Calculations on [SnF(OH)3]2− in water (singlet seesaw complex) with ωB97M-V/SMD//B3LYP-D4 with no outer waters yield an intrinsic atomic orbital charge on Sn of 0.94 e, an intrinsic atomic orbital charge on the F ligand of -0.83 e, a mean intrinsic atomic orbital charge per hydroxide ligand of -0.71 e and an intrinsic atomic orbital charge on the most positive H of 0.357 e.
With ωB97M-V/SMD//B3LYP-D4 with no outer waters, we obtain for [Sn(H3SiO4)(OH)5]2− in water (octahedral, singlet, ligand bound by 1 O, protonated at O ×3; ligand, in any protonation state: silicate) an intrinsic atomic orbital charge on Sn of 1.91 e, an intrinsic atomic orbital charge on the H3SiO4 ligand of -0.86 e, a mean intrinsic atomic orbital charge per hydroxide ligand of -0.61 e and an intrinsic atomic orbital charge on the most positive H of 0.416 e.
Calculations on aqueous-phase [Sn(H3SiO4)(OH)3(H2O)2] (distorted octahedral, singlet, ligand bound by 1 O, protonated at O ×3; ligand, in any protonation state: silicate) with ωB97M-V/SMD//B3LYP-D4 with no outer waters yield an intrinsic atomic orbital charge on Sn of 1.97 e, an intrinsic atomic orbital charge on the H3SiO4 ligand of -0.63 e, a mean intrinsic atomic orbital charge per water ligand of 0.16 e, a mean intrinsic atomic orbital charge per hydroxide ligand of -0.55 e and an intrinsic atomic orbital charge on the most positive H of 0.442 e.
Calculations on aqueous [Sn(C3H4N2)(H2O)3]²⁺ (distorted seesaw, singlet, ligand bound by 1 ring N, protonated at ring N; ligand, in any protonation state: imidazole) with ωB97M-V/SMD//B3LYP-D4 with no outer waters yield an intrinsic atomic orbital charge on Sn of 1.21 e, an intrinsic atomic orbital charge on the imidazole ligand of 0.31 e, a mean intrinsic atomic orbital charge per water ligand of 0.16 e and an intrinsic atomic orbital charge on the most positive H of 0.444 e.
With ωB97M-V/SMD//B3LYP-D4 with no outer waters, we obtain for aqueous-phase [Sn(C2H3O2)(OH)3(H2O)2] (distorted octahedral, singlet, ligand bound by 1 carboxyl O; ligand, in any protonation state: acetate) an intrinsic atomic orbital charge on Sn of 1.96 e, an intrinsic atomic orbital charge on the acetate ligand of -0.55 e, a mean intrinsic atomic orbital charge per water ligand of 0.14 e, a mean intrinsic atomic orbital charge per hydroxide ligand of -0.57 e and an intrinsic atomic orbital charge on the most positive H of 0.443 e.
With ωB97M-V/SMD//B3LYP-D4 with no outer waters, we obtain for aqueous [SnF2(H2O)] (distorted trigonal pyramidal, singlet) an intrinsic atomic orbital charge on Sn of 1.26 e, a mean intrinsic atomic orbital charge per F ligand of -0.71 e, an intrinsic atomic orbital charge on the water ligand of 0.16 e and an intrinsic atomic orbital charge on the most positive H of 0.437 e.
With ωB97M-V/SMD//B3LYP-D4 with no outer waters, we obtain for [SnF3]- in aqueous media (trigonal-pyramidal geometry, singlet state) an intrinsic atomic orbital charge on Sn of 1.19 e and a mean intrinsic atomic orbital charge per F ligand of -0.73 e.
With ωB97M-V/SMD//B3LYP-D4 with no outer waters, we obtain for [SnCl(OH)5]2− in water (octahedral, spin multiplicity 1) an intrinsic atomic orbital charge on Sn of 1.82 e, an intrinsic atomic orbital charge on the Cl ligand of -0.64 e, a mean intrinsic atomic orbital charge per hydroxide ligand of -0.64 e and an intrinsic atomic orbital charge on the most positive H of 0.374 e.
Calculations on [SnCl3(OH)2(H2O)]- in aqueous media (octahedral, spin multiplicity 1) with ωB97M-V/SMD//B3LYP-D4 with no outer waters yield an intrinsic atomic orbital charge on Sn of 1.59 e, a mean intrinsic atomic orbital charge per Cl ligand of -0.53 e, a mean intrinsic atomic orbital charge per hydroxide ligand of -0.58 e, an intrinsic atomic orbital charge on the water ligand of 0.16 e and an intrinsic atomic orbital charge on the most positive H of 0.436 e.
With ωB97M-V/SMD//B3LYP-D4 with no outer waters, we obtain for the [SnF3(H2O)3]⁺ cation in water (octahedral, spin multiplicity 1) an intrinsic atomic orbital charge on Sn of 2.18 e, a mean intrinsic atomic orbital charge per F ligand of -0.64 e, a mean intrinsic atomic orbital charge per water ligand of 0.25 e and an intrinsic atomic orbital charge on the most positive H of 0.465 e.
With ωB97M-V/SMD//B3LYP-D4 with no outer waters, we obtain for aqueous-phase [Sn(HO2)(OH)3(H2O)2] (octahedral, singlet, ligand bound by 1 O, protonated at O; ligand, in any protonation state: peroxide) an intrinsic atomic orbital charge on Sn of 1.95 e, an intrinsic atomic orbital charge on the HO2 ligand of -0.57 e, a mean intrinsic atomic orbital charge per water ligand of 0.16 e, a mean intrinsic atomic orbital charge per hydroxide ligand of -0.57 e and an intrinsic atomic orbital charge on the most positive H of 0.440 e.
With ωB97M-V/SMD//B3LYP-D4 with no outer waters, we obtain for the [Sn(C5H7O2)(H2O)2]⁺ cation in water (distorted seesaw, singlet, ligand bound by 2 carbonyl O; ligand, in any protonation state: acetylacetonate) an intrinsic atomic orbital charge on Sn of 1.19 e, an intrinsic atomic orbital charge on the acetylacetonate ligand of -0.44 e, a mean intrinsic atomic orbital charge per water ligand of 0.13 e and an intrinsic atomic orbital charge on the most positive H of 0.429 e.
With ωB97M-V/SMD//B3LYP-D4 with no outer waters, we obtain for aqueous-phase [Sn(C2H6O7P2)(H2O)3] (roughly square pyramidal, singlet, ligand bound by 2 phosphoryl O, protonated at alcohol O and phosphoryl O ×2; ligand, in any protonation state: 1-hydroxyethane-1,1-diphosphonate) an intrinsic atomic orbital charge on Sn of 1.15 e, an intrinsic atomic orbital charge on the 1-hydroxyethane-1,1-diphosphonate ligand of -1.35 e, a mean intrinsic atomic orbital charge per water ligand of 0.07 e and an intrinsic atomic orbital charge on the most positive H of 0.438 e.
Calculations on [SnF2(OH)3(H2O)]- in aqueous media (octahedral, spin multiplicity 1) with ωB97M-V/SMD//B3LYP-D4 with no outer waters yield an intrinsic atomic orbital charge on Sn of 2.01 e, a mean intrinsic atomic orbital charge per F ligand of -0.71 e, a mean intrinsic atomic orbital charge per hydroxide ligand of -0.59 e, an intrinsic atomic orbital charge on the water ligand of 0.16 e and an intrinsic atomic orbital charge on the most positive H of 0.436 e.